Simulation summary

Formula & Symmetry & Case & Theory & Remark & Result \\
\hline
PtPd$_2$ & P$\bar{3}$m1 & +2% biaxial strain in the (0001) plane & PBEsol+DMFT & - & largest lasting moment of a d shell in the paramagnet 0.099 μB; largest instantaneous moment of a d shell 0.730 μB; mass enhancement of the quasiparticles 1.114 \\
MoN2 & P-6m2 & at 10 GPa & PBEsol+DMFT & - & largest lasting moment of a d shell in the paramagnet 0.071 μB; largest instantaneous moment of a d shell 1.657 μB \\
Cr$_3$Si & Pm$\bar{3}$n & -2% biaxial strain in the (111) plane & PBEsol+DMFT & - & largest lasting moment of a d shell in the paramagnet 0.124 μB; largest instantaneous moment of a d shell 1.903 μB; mass enhancement of the quasiparticles 1.226 \\
HfTiSe$_2$Te$_2$ & P2/m & -2% uniaxial strain along [010] & PBEsol+DMFT & - & largest lasting moment of a d shell in the paramagnet 0.120 μB; largest instantaneous moment of a d shell 1.513 μB; mass enhancement of the quasiparticles 1.106 \\
FeRu$_3$Al$_4$ & P4/mmm & on the lattice of FeNi3Al4 & PBEsol+DMFT & - & largest lasting moment of a d shell in the paramagnet 0.713 μB; largest instantaneous moment of a d shell 1.773 μB; mass enhancement of the quasiparticles 1.497 \\
WMo$_2$ & Fd$\bar{3}$m & - & PBEsol+DMFT & - & largest lasting moment of a d shell in the paramagnet 0.090 μB; largest instantaneous moment of a d shell 1.741 μB; mass enhancement of the quasiparticles 1.044 \\
Sc$_2$CoIn & P4/mmm & - & PBEsol+DMFT & - & largest lasting moment of a d shell in the paramagnet 0.601 μB; largest instantaneous moment of a d shell 1.526 μB; mass enhancement of the quasiparticles 1.788 \\
RuScCa$_2$O$_6$ & Fm$\bar{3}$m, cubic & - & PBEsol+DMFT & not the ground state & largest lasting moment of a d shell in the paramagnet 2.284 μB; largest instantaneous moment of a d shell 2.610 μB \\
MoAu$_5$ & P2/m & - & PBEsol+DMFT & - & largest lasting moment of a d shell in the paramagnet 2.472 μB; largest instantaneous moment of a d shell 2.954 μB \\
Nb3In & Pm-3n & - & PBEsol+DMFT & - & largest lasting moment of a d shell in the paramagnet 0.212 μB; largest instantaneous moment of a d shell 1.756 μB; mass enhancement of the quasiparticles 1.154 \\
Cr3Si-type V$_3$As & - & - & PBEsol+DMFT & - & largest lasting moment of a d shell in the paramagnet 0.086 μB; largest instantaneous moment of a d shell 1.856 μB; mass enhancement of the quasiparticles 1.256 \\
Cr$_6$O & P$\bar{3}$1m & - & PBEsol+DMFT & - & largest lasting moment of a d shell in the paramagnet 0.405 μB; largest instantaneous moment of a d shell 2.106 μB; mass enhancement of the quasiparticles 1.501 \\